Simulation summary

ωB97M-V/SMD//B3LYP-D4 gives the aqueous cleavage of the Sn-O bond of Sn(OH)3-OIn(OH)2(H2O) (a cluster model of an oxide of In, Ga, Zn or Sn, such as IGZO or ITO) by oxalic acid (3 additional explicit water molecules, 1 M etchant, pathway in which the metal first binds the incoming group) (remark: this method missed its lab check; the metal has fewer neighbors than in many solids, so may react far more easily than its film; the metal may hold too few waters; ωB97M-V's barriers on metals are below measured ones; forms with a further bridge, which can be much lower, were left out) a Gibbs energy barrier at 25 °C (largest rise from the reactants or any minimum reached first) of 65.7 kJ/mol and a log10 of the Eyring rate per bond in s⁻¹ (25 °C, 1 mol/L of etchant) of 1.3.
r²SCAN gives a Zn atom (bonded to 4 O; 2.33 Å from the defect) at an O vacancy holding one H (charge +1; as H on metal; the missing O was bonded to 1 Ga and 2 Zn; nearest metals Ga at 1.5 Å, Zn at 2.0 Å, Zn at 2.6 Å, Ga at 2.9 Å and Ga at 2.9 Å) in amorphous InGaZnO4 cooled from the melt at 3 K/ps (remark: such values missed their lab check; a learned potential made the glass; includes a lasting rearrangement of the glass) a quadrupole coupling C_Q of ⁶⁷Zn of 20.1 MHz and a field-gradient asymmetry η of 0.84.
r2SCAN+rVV10 predicts that a P42/nmc-phase ZrO2(100) slab between two Ti-terminated TiN(111) contacts held at the same potential (8 cation planes thick, clamped to the polar phase's lattice, pseudocubic indices, fourfold axis in the plane along the polar phase's long axis, rock-salt TiN strained to fit the film, abrupt single-domain model) (remark: not checked against measurements; a band edge is near the Fermi level in r2SCAN+rVV10, so carriers may spill into the film) has an out-of-plane zero-field polarization of the structure in the film's middle (counted from cubic fluorite) of 0.0 μC/cm² and an electric displacement field in the film's middle of 0.0 μC/cm².
RPBE on r2SCAN+rVV10 geometries predicts that Ta single atom + V_Se(top) in free-standing 1T-PtSe2 monolayer (remark: the same calculation in r2SCAN+rVV10 missed its lab check; a lower state that displaces an atom of the sheet isn't counted; a site away from the opening is lower) has a binding energy (at its deepest site, against the free atom, positive if bound) of 6.65 eV.
HSE06-D3(BJ)//r2SCAN+rVV10 with a CCSD(T) cluster correction predicts that the etch step (*O)SiF3 + H2S(g) → *OH + SiF3(SH)(g) (H2S breaking the last Si-O back bond; once the site has reacted with 2 HF) on amorphous SiO2 with a surface OH density of 4.1 nm⁻² (four-coordinate Si site, Si-F = 1.56/1.57/1.57 Å and Si-O = 1.60 Å in the initial state, 1.60 Å bond dissociates, 1.45 nm² periodic cell) (remark: not checked against measurements; a better way to the gas may need less; one patch of a glass that a learned potential made; one site of one small amorphous model; the surface is metastable, as it has a lower form) has a desorption energy of the gaseous product of 0.52 eV.
PBEsol predicts that wurtzite GaN containing 33.3 at.% indium relative to total cations ((0001) monodomain film, in-plane biaxial strain 0%, a single quasi-random Ga32In16N48 configuration) (remark: not checked against measurements) has a piezoelectric constant e33 of 0.91 C/m², a piezoelectric constant e31 of -0.49 C/m², a piezoelectric constant e15 of -0.34 C/m² and a piezoelectric constant e31,f of a clamped film of -0.77 C/m².
ωB97M-V/SMD//B3LYP-D4 with 12 explicit outer waters plus a DLPNO-CCSD(T) correction found without them predicts that the aqueous equilibrium [WO3(OH)]⁻ + C2H4O2 + H2O ⇌ [WO2(C2H3O2)(OH)2(H2O)]⁻ (ligand, in any protonation state: acetate) (remark: not checked against measurements, and ωB97M-V/SMD's mean absolute error on binding constants is 1.8 log units) has a log10 of the equilibrium constant at 25 °C of 1.2.
ωB97M-V//ωB97X-D3(BJ) predicts that the gas-phase ion-pair formation e⁻ + ZnEt(iPr) → ZnEt⁻ + iPr⁺ + e⁻ (remark: not checked against measurements) has a thermochemical threshold energy at 0 K of 9.05 eV.
LDA gives Ta-substituted anatase TiO2 with 4 of the Ti atoms replaced and 1 removed in every 12 formula units (most stable of the configurations tested, unstressed P1 structure, axes as in ideal anatase with a ≤ b, single-domain constant-strain values at 0 K) (remark: the same calculation in r2SCAN+rVV10 missed its lab check) a mean static permittivity of 42.7, a static permittivity along a of 56.0, a static permittivity along b of 50.7 and a static permittivity along c of 21.4.
optB88-vdW//rev-vdW-DF2 predicts that the reaction Ti(CH3CH(CH2)CH3)Cl3* → TiCl3* + CH3CH(CH2)CH3* on Al-terminated γ-TiAl(110) (remark: the same calculation in rev-vdW-DF2 missed its lab check) has an activation barrier from the adsorbed reactant of 0.63 eV.
RPBE//rev-vdW-DF2 gives adsorbed CH2 on Al/Ni-terminated NiAl(110) (remark: the same calculation in rev-vdW-DF2 missed its lab check) a formation energy (against CH4(g) and H2(g)) of 1.96 eV.
PBEsol on r2SCAN+rVV10 geometries gives rutile TiO2–ZrO2 with (001) superlattice ordering (5 and 1 cation planes in turn, stress-free, space group Cmcm, the ideal rutile cell's axes a ≤ b) (remark: not checked against measurements; the rutile cell can't hold a distortion that may lower it) a mean Born effective charge of O along a of -2.99 e, a mean Born effective charge of O along b of -2.99 e and a mean Born effective charge of O along c of -3.63 e.
HSE06 predicts that Pca2_1 ZrO2:Mo with 12.5% Mo and 6.25% charge-compensating vacancies, both on the cation sublattice (cell and ions relaxed to zero stress, single Zr26Mo4O64 SQS cell) (remark: not checked against measurements; the polar phase is strongly distorted; uncertain, as one strain is very soft) has a Hill bulk modulus of 140 GPa and a Hill shear modulus of 61 GPa.
r²SCAN predicts that an O atom (bonded to 2 In, 1 Ga and 1 Zn; to 1 In, 1 Ga and 1 Zn without the defect; 3.01 Å from the defect) at an O vacancy holding two H (charge 0; as two H on metals; the missing O was bonded to 1 In, 1 Ga and 2 Zn; nearest metals Zn at 1.9 Å, Ga at 1.9 Å, Zn at 2.2 Å, In at 2.8 Å and Ga at 3.4 Å) in In-Ga-Zn oxide (amorphous, 3:1:2 metal atomic ratio) (remark: not checked against measurements; a learned potential made the glass; with the core hole its sign may differ) has an initial-state O 1s binding-energy shift (relative to its element's mean in the defect-free film) of -0.32 eV and an initial-state O 1s binding-energy shift (relative to the same atom without the defect) of -0.16 eV.
ωB97M-V//PBE0-D3(BJ) predicts that the gas-phase reaction Sn(NEt2)4 + HF → SnF(NEt2)3 + HNEt2 (remark: not checked against measurements) has a reaction enthalpy at 298 K of -75.9 kJ/mol, a Gibbs energy of reaction at 298 K and 1 bar of -97 kJ/mol, a Gibbs energy of reaction at 500 K and 1 bar of -110 kJ/mol and a Gibbs energy of reaction at 700 K and 1 bar of -122 kJ/mol.
ωB97M-V//r2SCAN+rVV10 gives Ga(NMe2)3 adsorbed on hydroxylated wurtzite ZnO(10-10), with 3.0 terminal OH, 3.0 bridging OH and 3.0 H2O per nm² (coverage 0.75 per nm², reacted: GaC6H19N3 (with H from the surface, on O)) (remark: not checked against measurements; counts from the monomer, though the vapour can be largely dimers; other products may be lower) a reactive adsorption energy from the gas (negative if exothermic) of -2.31 eV.
r2SCAN+rVV10 gives the reaction Si-Si + HCl → Si-Cl + H-Si of one molecule with one Si-Si bond in hydrogenated amorphous silicon-carbon alloy (a-SiC:H) with 42 at.% H (model composition Si40C44H60) (at one 2.28 Å bond picked for a low transition state, with the attacked Si bonded to 2 C and 2 Si, and the leaving Si to 3 C and 1 Si at angles of 103°, 112° and 117° to the bond, with the molecule beside it, before it reacts) (remark: the glass is a bond-switching model) a distance from the attacked Si to the leaving Si of 2.28 Å, a distance from the attacked Si to the molecule's Cl of 4.92 Å, a distance from the molecule's Cl to the transferred H of 1.31 Å and a distance from the leaving Si to the transferred H of 5.00 Å.
rev-vdW-DF2 gives dissociation of adsorbed SiFCH3 into SiCH3* and F* on Si-terminated Mo3Si(110) (remark: not checked against measurements) a reaction energy (each species adsorbed separately) of -0.06 eV.
HSE06-D3(BJ)//r2SCAN+rVV10 gives the etch step SF4(g) → F (on 1 Si) + SF3 (on 1 Si) (SF4 breaking its S-F bond) on p(2×2) buckled-dimer reconstruction of clean Si(100) (cell area 1.18 nm²) (remark: not checked against measurements) an adsorption energy before reaction (negative if bound) of -0.42 eV and a reaction energy (from the separated reactants to the product) of -3.94 eV.
ωB97M-V//ωB97X-D3(BJ) predicts that gaseous TiOI (name: iodooxotitanium) has a Ti 3d share of the orbital emptied by vertical ionization of 88 %, a I 5p share of the orbital emptied by vertical ionization of 5 %, a share of the orbital emptied by vertical ionization that lies outside the free atoms' occupied shells of 6 % and a root-mean-square radius of the orbital emptied by vertical ionization of 1.1 Å.
r²SCAN predicts that O impurity at the Σ9 (221)[1-10] symmetric tilt grain boundary in body-centered cubic Mo (one Mo atom replaced by solute per 0.89 nm² of GB, 2.1 Å from the boundary plane) (remark: this method missed its lab check) has a segregation energy from an interstitial site in bulk Mo (negative if bound) of -2.25 eV.
r2SCAN+rVV10 gives an individual Ar atom on a suspended single-layer h-BN membrane with an isolated nitrogen monovacancy (defect relaxes to a structure with nonequivalent sides, one referred to as upper, at the TS for threading through) a theoretical gap between the filled and empty levels at Γ (in a periodic sheet of 71 atoms) of 2.34 eV.
r²SCAN gives an O atom (bonded to 3 In and 1 Ga; 3.69 Å from the defect) at an O vacancy (charge 0; the missing O was bonded to 2 In and 1 Ga; nearest metals In at 1.7 Å, In at 1.8 Å, Ga at 2.2 Å, In at 3.6 Å and Zn at 3.8 Å) in In-Ga-Zn oxide (amorphous, 10:1:1 metal atomic ratio) (remark: not checked against measurements; a learned potential made the glass; it may ionize in a larger cell; with the core hole its sign may differ) an initial-state O 1s binding-energy shift (relative to its element's mean in the defect-free film) of 0.08 eV and an initial-state O 1s binding-energy shift (relative to the same atom without the defect) of -0.08 eV.
r2SCAN+rVV10//rev-vdW-DF2 predicts that the reaction Ti(CH3CH(CH3)O)2* + H* → Ti(CH3CH(CH3)O)* + CH3CH(CH3)OH* on Si-terminated C54-TiSi2(111) (remark: this method puts whole depositions too far uphill) has a reaction energy (each species adsorbed separately) of 0.97 eV.
r²SCAN predicts that a free-standing (001) nanofilm (thickness 0.57 nm) of TaP (space group #109) (4 atomic planes, different top and bottom terminations (top: Ta), 300 K, current flow in the better-conducting in-plane ⟨100⟩ direction) (remark: not checked against measurements; magnetic here, unlike the bulk, perhaps spuriously; functionals differ widely on its moments) has a ballistic conductance per width (Fermi level shifted by -0.2 eV) of 4.51 G₀/nm, a ballistic conductance per width (Fermi level shifted by -0.1 eV) of 3.74 G₀/nm, a ballistic conductance per width (Fermi level shifted by +0.1 eV) of 2.56 G₀/nm and a ballistic conductance per width (Fermi level shifted by +0.2 eV) of 3.29 G₀/nm.
ωB97M-V/SMD//B3LYP-D4 gives the first intermediate in the aqueous cleavage of the Si-Ge bond of SiH(GeH3)(SiH3)-GeH3 (a cluster model of SiGe) by F⁻ (3 further explicit waters, etchant at 1 mol/L, associative path; at this point: adduct) a Si-Ge Wiberg bond order (bond to the leaving group) of 0.96, an intrinsic atomic orbital charge on the central Si of 0.41 e, an intrinsic atomic orbital charge on the leaving Ge of 0.19 e and a Si-F Wiberg bond order (new bond) of 0.26.
PBEsol ΔSCF on r2SCAN+rVV10 geometries predicts that a surface O atom (bonded to 2 Al, and to Hf of the adsorbate; level with the adsorbate-free surface's top heavy atom) beside the adsorbed product of the step O-H* + Hf(OMe)4 → O-Hf(OMe)3* + MeOH on hydroxylated α-Al2O3(0001) surface with 15.3 bridging OH groups per nm² (coverage 0.73 × 10¹⁴ cm⁻²) (remark: its lab check passed, but had no case like this; the product may have lower forms) has a core-level O 1s binding energy (from the vacuum level of the adsorbate-free surface, calibrated to one measured line) of 533.75 eV and a core-level O 1s binding-energy shift (relative to the substrate's own line) of -0.60 eV.
RPBE//rev-vdW-DF2 predicts that CH3N(CH2)CH3* → CH3N(CH2)CH2* + H* on Al/Sc-terminated Al3Sc(111) has an activation barrier from the adsorbed reactant of 1.41 eV.
r2SCAN+rVV10 predicts that the reaction O-H* + Ru(PhEt)(Et-chd) → O-Ru(PhEt)(Et-chd·H)* (Ru(PhEt)(Et-chd) = (1-ethyl-1,4-cyclohexadiene)(ethylbenzene)ruthenium) on Cu2O(100) with 5.6 bridging OH/nm² (model of native copper oxide) (surface cell area 1.43 nm²) (remark: not checked against measurements) has a reaction energy (from the separated reactants to the adsorbed products) of -0.58 eV.
r²SCAN gives interstitial B at the metastable form of the coincidence interface of tetragonal MoSi2(110) with O-terminated α-quartz SiO2(0001) (most stable interstitial site, one solute atom per 1.59 nm², matched at 9:7 surface cells, rotated by 19°, SiO2 strained by 4.4% and 4%) (remark: not checked against measurements; an idealized interface, with no sites tried inside the SiO2; the partner has distorted; the clean interface may be only metastable; the host has moments that may be an artifact) a segregation energy from an interstitial site in bulk MoSi2 (negative if bound) of -2.46 eV.
HSE06-D3(BJ)//r2SCAN+rVV10 predicts that the reaction H* + H* → H2(g) (recombinative desorption) at two neighbouring top atoms (Ge-H and Ge-H) on H-covered Si(111) (1.15 nm² supercell) (remark: not checked against measurements) has a reaction energy (to the separated products) of 1.82 eV, a reaction energy (to the adsorbed products, before desorption) of 1.75 eV and a desorption energy of the gaseous product of 0.07 eV.
r2SCAN+rVV10 on r2SCAN geometries gives an extra Ru atom in amorphous Si3N4 (charge 0, mean over cells' lowest sites) (remark: not checked against measurements; a learned potential made the glass; the guest binds to a flaw of the glass in some cells) a solution energy (against bulk Ru) of 2.15 eV and a solution energy (against a free Ru atom) of -4.52 eV.